Simulation summary

Cs3HF2 (space group Immm, #71) by SevenNet-l3i5 (machine-learned potential) => bulk modulus 12 GPa
Al6Sb5As (space group P31m) by DFT (PBEsol) => bulk modulus 56 GPa
Al2RhRu (space group P4/mmm, #123) by PET-MAD-S 1.6 (machine-learned potential) => bulk modulus 198 GPa
NbTa3 (space group Fm-3m, #225) by DFT (PBEsol) => bulk modulus 202 GPa
In2Sc3N5 (space group Immm, #71) by PET-OMAD-S (machine-learned potential) => bulk modulus 189 GPa
Sc5YN6 (space group C2/m, #12) by PET-OMAD-S (machine-learned potential) => bulk modulus 192 GPa
AgFeAs (space group P4/nmm) by DFT (PBE) => bulk modulus 115 GPa
cubic indium(III) nitride by r2SCAN meta-GGA => bulk modulus 140 GPa; vs experimental value: InN (wurtzite, P63mc): bulk modulus = 140 GPa (X-ray)
MgAs2O6 (space group C2/m, #12) by PET-OMat-S (machine-learned potential) => bulk modulus 55 GPa
Cd6S4TeSe (space group C222, #21) by MACE-MPA-0 (machine-learned potential) => bulk modulus 45 GPa
Rh3Pt5 (space group I4/mmm, #139) by PET-OMAD-S (machine-learned potential) => bulk modulus 268 GPa
Ta2HfV2C5 (space group Immm, #71) by PET-OMAD-S (machine-learned potential) => bulk modulus 280 GPa
W2NbTaSi8 (space group Cmm2, #35) by PET-OMat-S (machine-learned potential) => bulk modulus 191 GPa
InBi2SbTeSe5 (space group Cm, #8) by PET-OMat-S+D3(BJ) (machine-learned potential) => bulk modulus 34 GPa
CuCoTi2 (space group P21/m, #11) by PET-OMat-S (machine-learned potential) => bulk modulus 129 GPa
ZnMg2Si3N6 (space group Cm, #8) by PET-OMAD-S+D3(BJ) (machine-learned potential) => bulk modulus 171 GPa
Co6ZrYB4 (space group P6/mmm, #191) by MACE-MPA-0 (machine-learned potential) => bulk modulus 223 GPa
Ga2Al2P3As (space group Amm2, #38) by r2SCAN meta-GGA => bulk modulus 86 GPa
Zr2TiHfSi4O16 (space group C2, #5) by MACE-MPA-0 (machine-learned potential) => bulk modulus 209 GPa
Ga3AlIr4 (space group Im-3m, #229) by PET-OMAD-S (machine-learned potential) => bulk modulus 223 GPa
AgI (space group F-43m) by MACE-MPA-0 (machine-learned potential) => bulk modulus 25 GPa; vs experimental value: bulk modulus = 24.3 GPa (zincblende)
HgCd3S4 (space group P-43m, #215) by DFT (PBEsol) => bulk modulus 61 GPa
IrAlNb6 (space group Pm-3, #200) by r2SCAN meta-GGA => bulk modulus 200 GPa
SnMg2GeO6 (space group R3, #146) by rigid-ion Morse (force field) => bulk modulus 175 GPa
PtOS (space group P3m1, #156) by rVV10 => bulk modulus 80 GPa
GaAlNP (space group P3m1, #156) by DFT (PBEsol) => bulk modulus 110 GPa
Sn2Mn3V3 (space group P-6m2, #187) by PET-OMat-S (machine-learned potential) => bulk modulus 105 GPa
Sn3SiC4 (space group P-43m) by DFT (PBEsol) => bulk modulus 154 GPa
rock-salt caesium bromide by PET-OMat-S (machine-learned potential) => bulk modulus 11 GPa; vs experimental value: CsBr (Pm-3m): bulk modulus = 15.8 GPa
Ta2LiNaO6 (space group R3, #146) by MACE-MPA-0 (machine-learned potential) => bulk modulus 103 GPa
SnCSi4 (space group P1, #1) by PET-OMAD-S (machine-learned potential) => bulk modulus 99 GPa
WO3 (space group P4/nmm) by SevenNet-0 (machine-learned potential) => bulk modulus 191 GPa; vs experimental value: WO3 (P21/c): bulk modulus = 27 GPa